When Ti8ON7 (Fm-3m) is calculated with DFT-r2SCAN, the absorptive part of the interband relative permittivity at 3 eV is 2.8 and the absorptive part of the interband relative permittivity at 5 eV is 5.4.

We ran DFT-r2SCAN on C15H20N2O2 (C2) and found that its non-SOC r2SCAN band gap is 3.22 eV.

When SrAu6InSb2 (Cmcm) is calculated with DFT-r2SCAN, the 5d-projected electron count per Au site in the occupied bands is 9.7, the Au 5d-band center vs. E_F (occupied states) is -4.77 eV, the 5s-projected electron count per In site in the occupied bands is 1.4, the In 5s-band center vs. E_F (occupied states) is -6.13 eV, the 5p-projected electron count per In site in the occupied bands is 2.4 and the In 5p-band center vs. E_F (occupied states) is -3.80 eV.

We ran r²SCAN+rVV10 on GdZnInSe3 (Cmcm) and found that its average volume per atom is 27 Å^3/atom.

We ran DFT-r2SCAN on SrAuZn (P-6m2) and found that its unsigned quadrupole coupling constant (QCC) of Zn is 23.2 MHz and its highest Zn NQR frequency is 6.96 MHz.

We ran r²SCAN+rVV10 on KPbCuCl4 (P21/m) and found that its nearest-neighbour bond length d(Cu–Cl) is 2.22 angstrom, its nearest-neighbour bond length d(Pb–Cl) is 2.94 angstrom and its nearest-neighbour bond length d(K–Cl) is 3.07 angstrom.

When Pt5Cu2Ga (Pbam) is calculated with DFT-r2SCAN, the real part of the dielectric function at 633 nm is -13 and the imaginary part of the dielectric function at 633 nm is 20.

We ran r²SCAN+rVV10 on CaLa2N (R-3m) and found that its absorptive part of the interband relative permittivity at 3 eV is 3.5 and its absorptive part of the interband relative permittivity at 5 eV is 4.8.

We ran DFT-r2SCAN on CaZn4 (I4/mmm) and found that its Ca 3d partial density of states at the Fermi level per eV per Ca atom is 0.69 and its Zn 3d partial density of states at the Fermi level per eV per Zn atom is 0.007.

We ran r²SCAN+rVV10 on Ba3SbAs (P21/c) and found that its average volume per atom is 41 Å^3/atom.

We ran r²SCAN+U shifted to the HSE06 gap on TbNi(SO4)(OH)3 (Pnma) (remark: 4f levels left out) and found that its E_onset (direct absorption, α = 1/μm) is 5.77 eV, its computed onset energy in excess of the band gap E_g is 0.11 eV, its E_onset (direct absorption, α = 10/μm) is 7.16 eV, its direct optical absorption coefficient α at λ = 589 nm is 0.00 per μm and its photovoltaic efficiency limit of a 0.5 μm film from direct optical transitions is 0.0 %.

We ran DFT-r2SCAN on TiNbGe (P-62m) and found that its absorptive part of the interband relative permittivity at 0.5 eV is 60, its absorptive part of the interband relative permittivity at 0.75 eV is 44, its absorptive part of the interband relative permittivity at 1 eV is 35, its absorptive part of the interband relative permittivity at 1.25 eV is 30, its absorptive part of the interband relative permittivity at 1.5 eV is 33 and its absorptive part of the interband relative permittivity at 2 eV is 29.

When MoCrNi14 (P4/mmm) is calculated with DFT-r2SCAN, the formation enthalpy is 0.0 eV atom⁻¹.

We ran DFT-r2SCAN on La2CuIn2 (C2/m) and found that its mean Bader basin volume V_Bader of La is 26.2 Å^3, its mean Bader basin volume V_Bader of Cu is 21.6 Å^3 and its mean Bader basin volume V_Bader of In is 32.1 Å^3.

We ran r²SCAN+rVV10 shifted to the HSE06 gap on CsCl4 (P21/c) and found that its E_onset (direct absorption, α = 1/μm) is 3.83 eV, its computed onset energy in excess of the band gap E_g is 0.00 eV, its E_onset (direct absorption, α = 10/μm) is 3.83 eV, its direct optical absorption coefficient α at λ = 589 nm is 0.00 per μm and its photovoltaic efficiency limit of a 0.5 μm film from direct optical transitions is 0.2 %.

When KInAs (C2/m) is calculated with r²SCAN+rVV10 shifted to the HSE06 gap, the static refractive index n(0) is 2.98, the high-frequency dielectric constant is 8.88, the index of refraction n for 589 nm light is 3.52, the double refraction at long wavelengths is 0.399, the optical anisotropy Δn (589 nm) is 0.574 and the E_onset (direct absorption, α = 1/μm) is 1.23 eV.